Calculated properties

Task: estimate the DFT-HSE06 result for the Zr interstitial (Zrᵢ) in CuAu-I ordered InGaAs₂ [P4̄m2] (atomically ordered alloy, minimum-energy site along the migration pathway) (remark: not checked against measurements).
Answer: lowest eigenvalue of the elastic dipole tensor in charge state +2, with the Fermi level at the VBM (positive for lattice expansion) 8.8 eV, P_2 (principal elastic dipole components ordered P_1 ≤ P_2 ≤ P_3, positive = expansive), q = +2, E_F = E_VBM 15.3 eV and largest eigenvalue of the defect force-dipole tensor at charge +2, with the Fermi level at the valence band edge (positive when the defect expands the lattice) 17.5 eV

Q: What does DFT-r2SCAN give for Re incorporated on the Al sublattice (Re_Al) in AlN (ground-state configuration in each charge state) (remark: not checked against measurements)?
A: The lowest principal value of the force dipole tensor at defect charge q = 0 (positive when it dilates the crystal) is 0.9 eV, the intermediate principal elastic dipole component, charge 0 (sign convention: positive = expansive) is 8.3 eV and the highest principal component of the elastic dipole tensor, P_max (charge state 0, positive for expansion of the host) is 8.3 eV.

Q: What does DD-r2SCAN give for Bi incorporated on the Si sublattice (Bi_Si) in alpha-quartz SiO₂ (ground-state configuration in each charge state) (remark: a doubtful state; not checked against measurements)?
A: The lowest eigenvalue of the elastic dipole tensor in charge state -1, with the Fermi level at the VBM (positive for lattice expansion) is 4.3 eV, the P_2 (principal elastic dipole components ordered P_1 ≤ P_2 ≤ P_3, positive = expansive), q = -1, E_F = E_VBM is 5.2 eV and the largest eigenvalue of the defect force-dipole tensor at charge -1, with the Fermi level at the valence band edge (positive when the defect expands the lattice) is 12.9 eV.

Q: What does DFT-r2SCAN give for the As–B complex (As_Si–B_Si) in Si (ground-state configuration in each charge state)?
A: The lowest principal value of the force dipole tensor at defect charge q = 0 (positive when it dilates the crystal) is -9.5 eV, the intermediate principal elastic dipole component, charge 0 (sign convention: positive = expansive) is -9.5 eV and the highest principal component of the elastic dipole tensor, P_max (charge state 0, positive for expansion of the host) is -8.6 eV.

Q: What does DFT-r2SCAN give for Ta incorporated on the Ga sublattice (Ta_Ga) in monoclinic Ga₂O₃ (ground-state configuration in each charge state) (remark: the supercell may bias an open shell's anisotropy; not checked against measurements)?
A: The lowest eigenvalue of the elastic dipole tensor in charge state +1, with the Fermi level at the VBM (positive for lattice expansion) is 5.7 eV, the P_2 (principal elastic dipole components ordered P_1 ≤ P_2 ≤ P_3, positive = expansive), q = +1, E_F = E_VBM is 6.5 eV and the largest eigenvalue of the defect force-dipole tensor at charge +1, with the Fermi level at the valence band edge (positive when the defect expands the lattice) is 11.6 eV.

Q: What does DD-r2SCAN give for the C–P complex (C_N–P_Si) in beta-Si₃N₄ (ground-state configuration in each charge state) (remark: the supercell may bias an open shell's anisotropy; not checked against measurements)?
A: The lowest eigenvalue of the elastic dipole tensor in charge state +1, with the Fermi level at the VBM (positive for lattice expansion) is -6.1 eV, the P_2 (principal elastic dipole components ordered P_1 ≤ P_2 ≤ P_3, positive = expansive), q = +1, E_F = E_VBM is 3.8 eV and the largest eigenvalue of the defect force-dipole tensor at charge +1, with the Fermi level at the valence band edge (positive when the defect expands the lattice) is 6.1 eV.

Task: estimate the DFT-r2SCAN result for the vacancy–H complex (V_P–Hᵢ) in GaP (ground-state configuration in each charge state) (remark: not checked against measurements).
Answer: lowest eigenvalue of the elastic dipole tensor in charge state +2, with the Fermi level at the VBM (positive for lattice expansion) 4.5 eV, P_2 (principal elastic dipole components ordered P_1 ≤ P_2 ≤ P_3, positive = expansive), q = +2, E_F = E_VBM 6.0 eV and largest eigenvalue of the defect force-dipole tensor at charge +2, with the Fermi level at the valence band edge (positive when the defect expands the lattice) 6.0 eV

Q: What does DFT-r2SCAN give for interstitial B in 4H-SiC [P63mc] (in its lowest form at each charge) (remark: not checked against measurements)?
A: The lowest eigenvalue of the elastic dipole tensor in charge state +3, with the Fermi level at the VBM (positive for lattice expansion) is -6.3 eV, the P_2 (principal elastic dipole components ordered P_1 ≤ P_2 ≤ P_3, positive = expansive), q = +3, E_F = E_VBM is 7.5 eV and the largest eigenvalue of the defect force-dipole tensor at charge +3, with the Fermi level at the valence band edge (positive when the defect expands the lattice) is 7.5 eV.

Q: What does DD-r2SCAN give for the Li–W complex (Li_Zn–W_In) in monoclinic InGaZnO₄ [P2/m] (cation-ordered supercell, global-minimum configuration found per charge state) (remark: not checked against measurements)?
A: The lowest eigenvalue of the elastic dipole tensor in charge state +2, with the Fermi level at the VBM (positive for lattice expansion) is -8.5 eV, the P_2 (principal elastic dipole components ordered P_1 ≤ P_2 ≤ P_3, positive = expansive), q = +2, E_F = E_VBM is 2.9 eV and the largest eigenvalue of the defect force-dipole tensor at charge +2, with the Fermi level at the valence band edge (positive when the defect expands the lattice) is 11.4 eV.

Task: estimate the DFT-r2SCAN result for the vacancy–vacancy complex (V_O–V_O) in monoclinic HfO₂ [P2₁/c] (ground-state configuration in each charge state) (remark: the pair may not be bound; the supercell may bias an open shell's anisotropy; not checked against measurements).
Answer: lowest eigenvalue of the elastic dipole tensor in charge state +3, with the Fermi level at the VBM (positive for lattice expansion) -7.2 eV, P_2 (principal elastic dipole components ordered P_1 ≤ P_2 ≤ P_3, positive = expansive), q = +3, E_F = E_VBM 3.6 eV and largest eigenvalue of the defect force-dipole tensor at charge +3, with the Fermi level at the valence band edge (positive when the defect expands the lattice) 5.7 eV

Task: estimate the DD-r2SCAN result for a P monovacancy (V_P) in InP (ground-state configuration in each charge state).
Answer: lowest eigenvalue of the elastic dipole tensor in charge state +1, with the Fermi level at the VBM (positive for lattice expansion) -8.2 eV, P_2 (principal elastic dipole components ordered P_1 ≤ P_2 ≤ P_3, positive = expansive), q = +1, E_F = E_VBM -2.2 eV and largest eigenvalue of the defect force-dipole tensor at charge +1, with the Fermi level at the valence band edge (positive when the defect expands the lattice) -0.6 eV

Q: What does DFT-PBEsol give for interstitial Cu in monoclinic ZrO2 [P21/c] (in the lowest form on its migration path) (remark: not checked against measurements)?
A: The lowest eigenvalue of the elastic dipole tensor in charge state +1, with the Fermi level at the VBM (positive for lattice expansion) is 2.9 eV, the P_2 (principal elastic dipole components ordered P_1 ≤ P_2 ≤ P_3, positive = expansive), q = +1, E_F = E_VBM is 5.6 eV and the largest eigenvalue of the defect force-dipole tensor at charge +1, with the Fermi level at the valence band edge (positive when the defect expands the lattice) is 12.3 eV.

Task: estimate the DFT-r2SCAN result for the Al interstitial (Alᵢ) in bixbyite In₂O₃ (ground-state configuration along the migration path) (remark: not checked against measurements).
Answer: lowest eigenvalue of the elastic dipole tensor in charge state +3, with the Fermi level at the VBM (positive for lattice expansion) 19.7 eV, P_2 (principal elastic dipole components ordered P_1 ≤ P_2 ≤ P_3, positive = expansive), q = +3, E_F = E_VBM 21.6 eV and largest eigenvalue of the defect force-dipole tensor at charge +3, with the Fermi level at the valence band edge (positive when the defect expands the lattice) 25.3 eV

Task: estimate the HSEsol result for Ca incorporated on the Ga sublattice (Ca_Ga) in GaN (ground-state configuration in each charge state) (remark: not checked against measurements).
Answer: lowest principal value of the force dipole tensor at defect charge q = 0 (positive when it dilates the crystal) 12.1 eV, intermediate principal elastic dipole component, charge 0 (sign convention: positive = expansive) 15.2 eV and highest principal component of the elastic dipole tensor, P_max (charge state 0, positive for expansion of the host) 15.3 eV

Q: What does DFT-PBEsol give for the Cu–vacancy complex (Cu_Be–V_Be) in wurtzite BeO (ground-state configuration along the migration path) (remark: a rival form or path lies close; the supercell may bias an open shell's anisotropy; not checked against measurements)?
A: The lowest eigenvalue of the elastic dipole tensor in charge state -2, with the Fermi level at the VBM (positive for lattice expansion) is 5.8 eV, the P_2 (principal elastic dipole components ordered P_1 ≤ P_2 ≤ P_3, positive = expansive), q = -2, E_F = E_VBM is 21.7 eV and the largest eigenvalue of the defect force-dipole tensor at charge -2, with the Fermi level at the valence band edge (positive when the defect expands the lattice) is 23.1 eV.

Q: What does DFT-HSE06 give for the N–vacancy complex (N_O–V_Mg) in MgO (ground-state configuration in each charge state) (remark: the supercell may bias an open shell's anisotropy; not checked against measurements)?
A: The lowest eigenvalue of the elastic dipole tensor in charge state +1, with the Fermi level at the VBM (positive for lattice expansion) is 3.1 eV, the P_2 (principal elastic dipole components ordered P_1 ≤ P_2 ≤ P_3, positive = expansive), q = +1, E_F = E_VBM is 10.0 eV and the largest eigenvalue of the defect force-dipole tensor at charge +1, with the Fermi level at the valence band edge (positive when the defect expands the lattice) is 11.6 eV.

Q: What does DFT-HSE06 give for the Ga interstitial (Gaᵢ) in theta-Al₂O₃ (ground-state configuration along the migration path) (remark: a rival form or path lies close; not checked against measurements)?
A: The lowest eigenvalue of the elastic dipole tensor in charge state +1, with the Fermi level at the VBM (positive for lattice expansion) is 14.4 eV, the P_2 (principal elastic dipole components ordered P_1 ≤ P_2 ≤ P_3, positive = expansive), q = +1, E_F = E_VBM is 25.4 eV and the largest eigenvalue of the defect force-dipole tensor at charge +1, with the Fermi level at the valence band edge (positive when the defect expands the lattice) is 40.9 eV.

Task: estimate the DD-r2SCAN result for N on O's site next to a vacancy of O in rutile GeO2 [P42/mnm] (in its lowest form at each charge) (remark: not checked against measurements).
Answer: lowest eigenvalue of the elastic dipole tensor in charge state +1, with the Fermi level at the VBM (positive for lattice expansion) 0.2 eV, P_2 (principal elastic dipole components ordered P_1 ≤ P_2 ≤ P_3, positive = expansive), q = +1, E_F = E_VBM 7.7 eV and largest eigenvalue of the defect force-dipole tensor at charge +1, with the Fermi level at the valence band edge (positive when the defect expands the lattice) 11.0 eV

Task: estimate the DFT-r2SCAN result for O incorporated on the N sublattice (O_N) in WC-type TaN (remark: a doubtful electronic state; not checked against measurements).
Answer: lowest eigenvalue of the elastic dipole tensor (positive for lattice expansion) -0.5 eV, second-largest principal component of the elastic dipole tensor (positive if the defect expands the lattice) -0.5 eV and largest eigenvalue of the defect force-dipole tensor (positive when the defect expands the lattice) 3.6 eV

Q: What does DFT-HSE06 give for the Al–N complex (Al_Hf–N_O) in monoclinic HfZrO₄ [Pc] (ordered alloy, lowest-energy configuration for each charge state) (remark: the supercell may bias an open shell's anisotropy; not checked against measurements)?
A: The lowest eigenvalue of the elastic dipole tensor in charge state +3, with the Fermi level at the VBM (positive for lattice expansion) is -0.6 eV, the P_2 (principal elastic dipole components ordered P_1 ≤ P_2 ≤ P_3, positive = expansive), q = +3, E_F = E_VBM is 3.1 eV and the largest eigenvalue of the defect force-dipole tensor at charge +3, with the Fermi level at the valence band edge (positive when the defect expands the lattice) is 8.0 eV.

Task: estimate the DFT-r2SCAN result for W incorporated on the Ni sublattice (W_Ni) in MnP-type NiSi (remark: not checked against measurements).
Answer: lowest eigenvalue of the elastic dipole tensor (positive for lattice expansion) 6.6 eV, second-largest principal component of the elastic dipole tensor (positive if the defect expands the lattice) 10.3 eV and largest eigenvalue of the defect force-dipole tensor (positive when the defect expands the lattice) 13.0 eV

Q: What does RPBE give for substitutional Co (Co_Ti) in hcp Ti (remark: the same calculation in PBEsol missed its lab check)?
A: The lowest eigenvalue of the elastic dipole tensor (positive for lattice expansion) is -6.0 eV, the second-largest principal component of the elastic dipole tensor (positive if the defect expands the lattice) is -4.8 eV and the largest eigenvalue of the defect force-dipole tensor (positive when the defect expands the lattice) is -4.8 eV.

Task: estimate the HSEsol result for the Al–F complex (Al_Sn–F_O) in rutile SnO₂ (ground-state configuration in each charge state) (remark: the supercell may bias an open shell's anisotropy; not checked against measurements).
Answer: lowest eigenvalue of the elastic dipole tensor in charge state +1, with the Fermi level at the VBM (positive for lattice expansion) -16.8 eV, P_2 (principal elastic dipole components ordered P_1 ≤ P_2 ≤ P_3, positive = expansive), q = +1, E_F = E_VBM -11.0 eV and largest eigenvalue of the defect force-dipole tensor at charge +1, with the Fermi level at the valence band edge (positive when the defect expands the lattice) 1.5 eV

Task: estimate the DFT-r2SCAN result for Bi incorporated on the La sublattice (Bi_La) in A-type La₂O₃ (ground-state configuration in each charge state) (remark: not checked against measurements).
Answer: lowest principal value of the force dipole tensor at defect charge q = 0 (positive when it dilates the crystal) -0.6 eV, intermediate principal elastic dipole component, charge 0 (sign convention: positive = expansive) -0.6 eV and highest principal component of the elastic dipole tensor, P_max (charge state 0, positive for expansion of the host) 0.1 eV